Calculated properties

[r2SCAN ΔSCF] InP, H_{i}-N_{P}, charge +1, atom: P with 4 In at 2.49 to 2.60 Å, 3.8 Å from the defect (remark: such values missed their lab check, which had only other elements; one k-point can split like atoms by about 0.3 eV): P 2p XPS chemical shift relative to the defect-free host = 0.42 eV, initial-state term of ΔE_B(P 2p) (defective minus perfect crystal) = 0.44 eV, final-state contribution to the P 2p core-level shift relative to the perfect crystal = -0.02 eV